Simulation summary

According to r2SCAN, Ga3Cu2Zr2 (Cmcm) has an ε″ (interband, 3 eV) of 12 and an ε″ (interband, 5 eV) of 13.

At the r2SCAN level, GaCuIrMg (F-43m) shows an ε″ (interband, 3 eV) of 8.7 and an ε″ (interband, 5 eV) of 6.4.

At the r2SCAN level, Cr2NiIr (P4/mmm) shows an ε″ (interband, 3 eV) of 28 and an ε″ (interband, 5 eV) of 7.2.

At the r2SCAN level, Sc2SiSe (Cmcm) shows an ε″ (interband, 0.5 eV) of 32, an ε″ (interband, 0.75 eV) of 22, an ε″ (interband, 1 eV) of 16, an ε″ (interband, 1.25 eV) of 13, an ε″ (interband, 1.5 eV) of 12 and an ε″ (interband, 2 eV) of 12.

At the r2SCAN level, La3NiIr2Sn3 (P-62m) shows an ε″ (interband, 3 eV) of 18 and an ε″ (interband, 5 eV) of 9.9.

At the r2SCAN level, Mg5Ge2Bi2 (Cmce) shows an ε″ (interband, 3 eV) of 23 and an ε″ (interband, 5 eV) of 6.0.

At the r2SCAN level, Pt5LaGe2 (Immm) shows an ε″ (interband, 0.5 eV) of 49, an ε″ (interband, 0.75 eV) of 47, an ε″ (interband, 1 eV) of 36, an ε″ (interband, 1.25 eV) of 27, an ε″ (interband, 1.5 eV) of 24 and an ε″ (interband, 2 eV) of 21.

At the r2SCAN level, Ru2Y3Si4 (C2/m) shows an ε″ (interband, 3 eV) of 12 and an ε″ (interband, 5 eV) of 8.7.

At the r2SCAN level, In4NiPr (Cmcm) shows an ε″ (interband, 3 eV) of 16 and an ε″ (interband, 5 eV) of 7.2.

At the r2SCAN level, Al4RhNi3 (P4/mmm) shows an ε″ (interband, 3 eV) of 11 and an ε″ (interband, 5 eV) of 8.1.

At the r2SCAN level, Ag5CuY6 (Immm) shows an ε″ (interband, 3 eV) of 5.6 and an ε″ (interband, 5 eV) of 6.0.

At the r2SCAN level, BiPd9Sc2 (P4/mmm) shows an ε″ (interband, 0.5 eV) of 56, an ε″ (interband, 0.75 eV) of 48, an ε″ (interband, 1 eV) of 38, an ε″ (interband, 1.25 eV) of 26, an ε″ (interband, 1.5 eV) of 22 and an ε″ (interband, 2 eV) of 29.

At the r2SCAN level, NbVMn2 (Fm-3m) shows an ε″ (interband, 3 eV) of 21 and an ε″ (interband, 5 eV) of 13.

At the r2SCAN level, IrMn4Nb (F-43m) shows an ε″ (interband, 3 eV) of 21 and an ε″ (interband, 5 eV) of 11.

According to r2SCAN, Cu3Pt4Pd2 (P3m1) has an ε″ (interband, 0.5 eV) of 115, an ε″ (interband, 0.75 eV) of 55, an ε″ (interband, 1 eV) of 33, an ε″ (interband, 1.25 eV) of 25, an ε″ (interband, 1.5 eV) of 22 and an ε″ (interband, 2 eV) of 17.

According to r2SCAN, Ni6MgGe6 (P6/mmm) has an ε″ (interband, 3 eV) of 13 and an ε″ (interband, 5 eV) of 14.